First-principles data

Calculations on RaNbO3 in Pm-3m with r2SCAN meta-GGA yield a Re εr at 633 nm wavelength of -0.71 and an imaginary part of the dielectric function at 633 nm of 0.28.

Calculations on Cs3Mn2Cl2F5 in I4/mmm with r2SCAN+U yield a 2p orbital population per F atom (occupied states) of 5.8 and an occupied F 2p band centre relative to the VBM of -2.86 eV.